DFT results

NbNi4 [R-3m]
functional: DFT (PBEsol)
volume per atom: 12 Å³ per atom

TeAsI [P21/m], +1.2% equibiaxial strain in (100)
functional: PBEsol+D3(BJ)
orientationally averaged effective hole mass (harmonic average): 0.733 m0

CaN6 [Fddd], -1.2% biaxial strain in the (100) plane
functional: HSE06 hybrid DFT
remark: doubtful
orientationally averaged effective hole mass (harmonic average): 3.657 m0

OCl2 [I41/amd], at 1 GPa
functional: HSEsol
calculated minimum direct band gap: 3.020 eV

Rb2NaLaF6 [I4/m]
functional: HSE06 hybrid DFT
me*: 0.52 m0

Ti6Nb3FeRu2 [Cmmm], -1.5% uniaxial strain along [100]
functional: r2SCAN+SOC
calculated VBM–CBM gap: 0.0 eV

UCu2P2O10 [C2/m]
functional: HSE06 hybrid DFT
calculated VBM–CBM gap: 3.8 eV

Ba2AsH [P4/nmm]
functional: HSE06 hybrid DFT
volume per atom: 29 Å³ per atom

Hf5Ta [P-62m]
functional: DFT (PBEsol)
DOS within ~0.2 eV of EF: 1.235 states/eV per atom

Mg2PtPd3 [Cmmm], +0.75% biaxial strain in the (001) plane
functional: HSE12s
volume per atom: 15 Å³ per atom

W5Mo7 [P2/m], +2% equibiaxial strain in (001)
functional: DFT-LDA
remark: doubtful
refractive index at 589 nm: 4.367
extinction coefficient at 589 nm: 3.934

Mg3LiAg2 [P4/mmm]
functional: DFT-LDA
remark: doubtful: it includes the strain energy of another functional's geometry
enthalpy of formation: -0.2 eV/atom

MgScNO [Pbcm]
functional: r2SCAN meta-GGA
volume per atom: 12 Å³ per atom

Pt3RuNi4 [Pmm2]
functional: DFT (PBEsol)
density ρ: 15.09 g cm⁻³
mean nearest-neighbour distance: 2.509 Å
a-axis length: 2.651 Å
cell length b: 3.627 Å
lattice parameter c: 10.54 Å
average Ru-site bond length (12 nearest neighbors): 2.640 Å

scotlandite (lead sulfite)
functional: DFT (PBEsol)
enthalpy of formation: -1.4 eV/atom
lab value: PbSO3 (phase not stated): formation enthalpy -669.9 kJ/mol (298 K)

Pd2AgCu3 [P4/mmm]
functional: HSE06 hybrid DFT
DOS within ~0.4 eV of EF: 0.178 states/eV per atom

Cr2PtPdNi2 [P4/mmm]
functional: PET-OMat-S (machine-learned potential)
remark: not the ground state; without LO-TO splitting
highest-frequency Γ mode without LO–TO splitting: 299 cm⁻¹

CsY5S8 [C2/m]
functional: r2SCAN meta-GGA
me*: 0.66 m0

Y4PtAl3 [Pmm2]
functional: r2SCAN meta-GGA
a-axis length: 3.889 Å
cell length b: 4.399 Å
lattice parameter c: 11.29 Å
density ρ: 5.428 g cm⁻³
mean nearest-neighbour distance: 2.871 Å

Ba3Ag2Sb4 [C2/m]
functional: PET-MAD-S 1.6 (machine-learned potential)
enthalpy of formation: -0.9 eV/atom

ordered Cd0.8Mg0.2S0.2Te0.8 [R3m]
functional: HSE06 hybrid DFT
enthalpy of formation: -0.7 eV/atom

CdCuMg2O4 [Pmm2]
functional: PBEsol+SOC
net magnetization: 0.1 μB/atom

LaCoGa5 [P4/mmm]
functional: DFT (PBEsol)
DOS within ~0.2 eV of EF: 0.344 states/eV per atom

HfSSe [P63mc]
functional: r2SCAN+rVV10
elastic stiffness c13: 8.70 GPa
elastic stiffness c33: 35.35 GPa
elastic stiffness c44: 7.43 GPa
VRH Poisson's ratio: 0.240